First-principles data

| compound | case | functional | remark | ΔE‡ of the domain-wall step through the defect, easier direction [eV] | barrier to the wall stepping through the defect in the less favourable direction [eV] | overall energy barrier for the domain wall to pass the defect, easier direction [eV] | largest overall uphill energy for the domain wall to get past the defect, harder of the two directions [eV] |
|---|---|---|---|---|---|---|---|
| proton bound to O at the 180° domain wall on (11-20) in R3c LiTaO3 | Y domain wall, defect in charge state +1 at fractional (0.25, 0.625, 0.875) of the non-polar rhombohedral parent cell, 81 Å² of wall area per defect | HSE06 on r2SCAN+rVV10 geometries | not checked against measurements; uncorrected for its images' field, which can attract the wall | 0.036 | 0.044 | 0.613 | 0.634 |